[rev-vdW-DF2//r2SCAN+rVV10] bare cubic TaN(100), distorted, reaction pyridine → C5H4N* + H* (by C-H scission, on the surface's metal atoms), cell footprint 1.54 nm² (remark: r2SCAN+rVV10 missed its lab check on barriers; a structure isn't fully relaxed; its electronic state is in doubt; the ideal slab's distortion is peculiar to this cell): reaction barrier from the adsorbed state = 1.28 eV, saddle-point energy relative to the isolated reactants = -0.95 eV
[optB88-vdW//r2SCAN+rVV10] clean TiN (100) facet, reaction [C6H5O3P]H* + MoCl5 → [C6H5O3P]MoCl4* + HCl at a full inhibitor layer of phenylphosphonic acid (bound by PhPO3H2 → PC6H6O3* + ½ H2; 4.5 per nm²), cell footprint 1.78 nm² (remark: not checked against measurements; from a constrained structure, not a true saddle; the adsorbed precursor is ionized, so this holds only at about one per cell): reaction barrier from the adsorbed state = 3.56 eV
[optB88-vdW//r2SCAN+rVV10] amorphous HfO2 surface with an OH density of 6.7 nm⁻², reaction OctSH → C8H17S* + H* (by S-H scission; OctSH = 1-octanethiol), cell footprint 2.39 nm² (remark: r2SCAN+rVV10 missed its lab check on barriers; one patch of a glass that a learned potential made): reaction barrier from the adsorbed state = 0.43 eV, saddle-point energy relative to the isolated reactants = -1.24 eV
[RPBE//r2SCAN+rVV10] bare W(110), reaction C8H20NSi* → CH2* + C7H18NSi* at a full inhibitor layer of (tert-butyl)(dimethylamino)dimethylsilane (bound by SiMe2(tBu)(NMe2) → SiC8H20N* + ½ H2; 2.0 per nm²), 1.48 nm² cell (remark: r2SCAN+rVV10 missed its lab check on layers' densities and losses): energy barrier to reaction = 0.80 eV
[r2SCAN+rVV10] clean Ru(0001) surface, reaction HfCp(NMe2)3 → C11H22HfN3* + H* (by C-H scission; HfCp(NMe2)3 = (cyclopentadienyl)tris(dimethylamido)hafnium) at a full inhibitor layer of (dimethylamino)trimethylsilane (bound by SiMe3(NMe2) → SiC5H14N* + ½ H2; 1.9 per nm²), cell footprint 1.57 nm² (remark: not checked against measurements; an unconfirmed saddle; the inhibitors move aside, over an unknown barrier): reaction barrier from the adsorbed state = 1.17 eV
[optB88-vdW//r2SCAN+rVV10] amorphous Si3N4 surface with 4.3 NH2 nm⁻² and 4.3 NH nm⁻², reaction N-H* + Cu(hfac)2 → N-Cu(hfac)* + Hhfac (Cu(hfac)2 = bis(hexafluoroacetylacetonato)copper), cell footprint 2.33 nm² (remark: r2SCAN+rVV10 missed its lab check on barriers; a lower, reacted state exists; an unconfirmed saddle; its edge-sharing tetrahedra may be unusually reactive; one patch of a glass that a learned potential made; the saddle may be that of another motion; the slab has a lower form): reaction barrier from the adsorbed state = 1.14 eV
[RPBE//r2SCAN+rVV10] model Ru native oxide: disordered RuO2 overlayer on Ru(0001), 3.8 OH per nm², reaction AlMe2(OiPr) → C5H12AlO* + H* (by C-H scission; AlMe2(OiPr) = isopropoxodimethylaluminium), cell footprint 1.57 nm² (remark: r2SCAN+rVV10 missed its lab check on barriers; a lower, reacted state exists; its electronic state is in doubt; one patch of a glass that a learned potential made; other bonds change too; the adsorbed molecule has a nearly broken bond; the reference surface relaxed to a lower form): reaction barrier from the adsorbed state = 2.41 eV
[r2SCAN+rVV10] Ru(dmpd)2-dosed a-TiO2, 4.1 OH/nm², i.e. O-H* + Ru(dmpd)2 → O-Ru(dmpd)* + Hdmpd, reaction Ru(dmpd)* + H2 → RuH(dmpd)* + H* (with that H on an atom that held the fragment), cell footprint 1.46 nm² (remark: not checked against measurements; one patch of a glass that a learned potential made; the precursor's own reaction is doubtful): reaction barrier from the adsorbed state = 0.57 eV, saddle-point energy relative to the isolated reactants = 0.10 eV, energy of the adsorbed products relative to the separated reactants = -0.66 eV
[RPBE//r2SCAN+rVV10] clean Cu(111) surface, reaction 2 PC6H6O3* → PC6H6O2* + PC6H5O3* + HO* at a full inhibitor layer of phenylphosphonic acid (bound by PhPO3H2 → PC6H6O3* + ½ H2; 4.7 per nm²), cell footprint 1.48 nm² (remark: r2SCAN+rVV10 missed its lab check on layers' densities and losses): energy barrier to reaction = 3.06 eV
[HSE06-D3(BJ)//r2SCAN+rVV10] methylated amorphous SiO2 (a model of SiOCH), with 2.8 Si-CH3 and 1.4 OH per nm², carrying the product of O-H* + Ru(EtCp)(NC4H4) → O-Ru(EtCp)* + pyrrole, reaction Ru(EtCp)* + H2 → RuH* + EtCpH, cell footprint 1.45 nm² (remark: not checked against measurements; from a constrained structure, not a true saddle; one patch of a glass that a learned potential made; the adsorbed and transition states count from slightly different forms of the surface; the reference surface relaxed to a lower form; the slab may have a lower form): reaction barrier from the adsorbed state = 1.20 eV
[ωB97M-V//r2SCAN+rVV10] Si(100)-(2×1):H with one H per dimer atom, reaction Ru(acac)2(CO)2 → RuC12H14O6* (in which the surface's Si-Si bond parts; Ru(acac)2(CO)2 = bis(acetylacetonato)dicarbonylruthenium), cell footprint 2.36 nm² (remark: r2SCAN+rVV10 missed its lab check on barriers): reaction barrier from the adsorbed state = 2.69 eV, saddle-point energy relative to the isolated reactants = 1.99 eV
[ωB97M-V//r2SCAN+rVV10] Si0.5Ge0.5(100)-(2×1), with one Cl on each dimer atom, reaction Cl* + SiH3Cl → H* + SiH2Cl2, 1.22 nm² cell (remark: r2SCAN+rVV10 missed its lab check on barriers; one random arrangement of the alloy): reaction barrier from the adsorbed state = 1.55 eV, saddle-point energy relative to the isolated reactants = 1.32 eV